HfTiC2 (space group P4/mmm), (110) surface, 8.9 Å film by PBEsol -> work function 4.1 eV
rock-salt ZrN (110) (space group #225), slab thickness = 9.6 Å by LDA -> work function 3.1 eV [measured: ZrN (Fm-3m): work function = 3.9 eV]
Al2RhIr (110) (space group #123), slab thickness = 8.4 Å by r2SCAN -> work function 5.0 eV
ZrGa3 (space group I4/mmm), (100) surface, 3.9 Å film by PBEsol -> work function 4.0 eV
ε-Ag3Sn (space group Pmmn), (100) surface, 4.8 Å film by PBEsol -> work function 4.4 eV
NiPd (11-20) (space group #166), slab thickness = 8.0 Å by PBE -> work function 4.4 eV
NbTi (100) (space group #65), slab thickness = 4.9 Å by PBE -> work function 3.5 eV
L12 MnNi3 (111), slab thickness = 8.1 Å by PBEsol -> work function 4.9 eV
AlGa, slab model of the (10-10) surface, t_film ≈ 8 Å, surface ∥ parent {211}_cubic, outermost Al → Sn by PBE -> work function 4.0 eV
B2 AlIr (110) (space group #221), slab thickness = 19.0 Å by LDA -> work function 5.2 eV
AlSb (100) (space group #119), slab thickness = 5.5 Å by PBE -> work function 4.1 eV [measured: AlSb (zincblende, F-43m): work function = 4.86 eV]
Ni2LaSi (11-20) (space group #166), slab thickness = 4.0 Å by PBE -> work function 3.6 eV